wurtzite GaN with 41.7% Sc on the cation sublattice, (0001) film, biaxial strain ε = +3%, one Ga28Sc20N48 quasirandom cell, no domain walls by r²SCAN (remark: not checked against measurements) => elastic constant C11 251 GPa, elastic constant C12 123 GPa, elastic constant C13 116 GPa, elastic constant C33 140 GPa, elastic constant C44 94 GPa
wurtzite AlN with 25% Sc on the cation sublattice, (0001) film, biaxial strain ε = -2%, one Al36Sc12N48 quasirandom cell, no domain walls by r2SCAN+rVV10 (remark: not checked against measurements) => elastic constant C11 355 GPa, elastic constant C12 168 GPa, elastic constant C13 134 GPa, elastic constant C33 302 GPa, elastic constant C44 93 GPa
wurtzite AlN alloyed with Mg and Hf at 16.7% and 16.7% of the cation sites, respectively, (0001) film, biaxial strain ε = -3%, one Al32Mg8Hf8N48 quasirandom cell, no domain walls by r2SCAN+rVV10 (remark: not checked against measurements) => elastic constant C11 344 GPa, elastic constant C12 164 GPa, elastic constant C13 124 GPa, elastic constant C33 311 GPa, elastic constant C44 80 GPa
Hf0.5Zr0.5O2:Ge (Pca2₁, Ge on 9.38% of cation sites), 0 GPa, Zr15Hf14Ge3O64 quasirandom supercell, single configuration, single domain, 1-axis on the long axis, 3-axis on the polarization vector as defined from cubic fluorite by r²SCAN (remark: not checked against measurements) => elastic constant C11 243 GPa, elastic constant C22 381 GPa, elastic constant C33 379 GPa, elastic constant C23 134 GPa, elastic constant C13 67 GPa, elastic constant C12 104 GPa